At the ensemble Monte Carlo (on r²SCAN's valleys corrected by HSE06) level, Sr4As2O (I4/mmm) shows a fall of the electrons' velocity between the field of its maximum and twice that field of 32 %, a maximum drift velocity of electrons of 1.24 10⁷ cm/s, a field at which electrons reach 90% of their maximum velocity of 99 kV/cm, an electron mobility along the field by Monte Carlo of 120 cm²/(V s), a field at the electrons' peak velocity of 130 kV/cm and a mean energy of electrons at 20 kV/cm of 0.044 eV.
At the ensemble Monte Carlo (on r²SCAN's valleys corrected by HSE06) level, kesterite Ag2GeS4Zn (I-4) shows a fall of the electrons' velocity between the field of its maximum and twice that field of 27 %, a maximum drift velocity of electrons of 1.65 10⁷ cm/s, a field at which electrons reach 90% of their maximum velocity of 37 kV/cm, an electron mobility along the field by Monte Carlo of 590 cm²/(V s), a field at the electrons' peak velocity of 51 kV/cm and a mean energy of electrons at 20 kV/cm of 0.058 eV.
According to ensemble Monte Carlo (on r²SCAN's valleys corrected by HSE06), HgAl2S4 (I-4) has a fall of the electrons' velocity between the field of its maximum and twice that field of 22 %, a maximum drift velocity of electrons of 1.50 10⁷ cm/s, a field at which electrons reach 90% of their maximum velocity of 99 kV/cm, an electron mobility along the field by Monte Carlo of 180 cm²/(V s), a field at the electrons' peak velocity of 140 kV/cm and a mean energy of electrons at 20 kV/cm of 0.044 eV.
At the ensemble Monte Carlo (on r²SCAN's valleys corrected by HSE06) level, Al2AsP (P-4m2) shows a fall of the electrons' velocity between the field of its maximum and twice that field of 13 %, a maximum drift velocity of electrons of 1.69 10⁷ cm/s, a field at which electrons reach 90% of their maximum velocity of 39 kV/cm, an electron mobility along the field by Monte Carlo of 1100 cm²/(V s), a mean energy of electrons at 100 kV/cm of 0.334 eV and a mean velocity of electrons over their first 50 nm at 100 kV/cm of 2.13 10⁷ cm/s.
According to ensemble Monte Carlo (on r²SCAN's valleys corrected by HSE06), Ag2O3 (Fdd2) has a fall of the electrons' velocity between the field of its maximum and twice that field of 9 %, a maximum drift velocity of electrons of 0.72 10⁷ cm/s, a field at which electrons reach 90% of their maximum velocity of 140 kV/cm, an electron mobility along the field by Monte Carlo of 150 cm²/(V s), a mean energy of electrons at 20 kV/cm of 0.045 eV and a mean velocity of electrons over their first 50 nm at 20 kV/cm of 0.22 10⁷ cm/s.
At the ensemble Monte Carlo (on r²SCAN's valleys corrected by HSE06) level, stannite Cu2GeS4Zn (I-42m) shows a fall of the electrons' velocity between the field of its maximum and twice that field of 13 %, a maximum drift velocity of electrons of 1.16 10⁷ cm/s, a field at which electrons reach 90% of their maximum velocity of 20 kV/cm, an electron mobility along the field by Monte Carlo of 840 cm²/(V s), a mean energy of electrons at 100 kV/cm of 0.255 eV and a mean velocity of electrons over their first 50 nm at 100 kV/cm of 1.39 10⁷ cm/s.
According to ensemble Monte Carlo (on r²SCAN's valleys corrected by HSE06), Cd2GeP4Sn (I-4) has a fall of the electrons' velocity between the field of its maximum and twice that field of 29 %, a maximum drift velocity of electrons of 2.09 10⁷ cm/s, a field at which electrons reach 90% of their maximum velocity of 6.7 kV/cm, an electron mobility along the field by Monte Carlo of 4500 cm²/(V s), a field at the electrons' peak velocity of 9.6 kV/cm and a mean energy of electrons at 100 kV/cm of 0.612 eV.
According to ensemble Monte Carlo (on r²SCAN's valleys corrected by HSE06), Cd2Mg2SeTe3 (C2) has a fall of the electrons' velocity between the field of its maximum and twice that field of 31 %, a maximum drift velocity of electrons of 1.43 10⁷ cm/s, a field at which electrons reach 90% of their maximum velocity of 29 kV/cm, an electron mobility along the field by Monte Carlo of 520 cm²/(V s), a field at the electrons' peak velocity of 38 kV/cm and a mean energy of electrons at 100 kV/cm of 0.770 eV.
According to ensemble Monte Carlo (on r²SCAN's valleys corrected by HSE06), Se4TeZn5 (I-4m2) has a fall of the electrons' velocity between the field of its maximum and twice that field of 33 %, a maximum drift velocity of electrons of 1.72 10⁷ cm/s, a field at which electrons reach 90% of their maximum velocity of 20 kV/cm, an electron mobility along the field by Monte Carlo of 920 cm²/(V s), a field at the electrons' peak velocity of 26 kV/cm and a mean energy of electrons at 100 kV/cm of 0.989 eV.
At the ensemble Monte Carlo (on r²SCAN's valleys corrected by HSE06) level, ZnAlSbTe (R3m) shows a fall of the electrons' velocity between the field of its maximum and twice that field of 8 %, a maximum drift velocity of electrons of 0.65 10⁷ cm/s, a field at which electrons reach 90% of their maximum velocity of 6.8 kV/cm, an electron mobility along the field by Monte Carlo of 1300 cm²/(V s), a mean energy of electrons at 100 kV/cm of 0.293 eV and a mean velocity of electrons over their first 50 nm at 100 kV/cm of 1.17 10⁷ cm/s.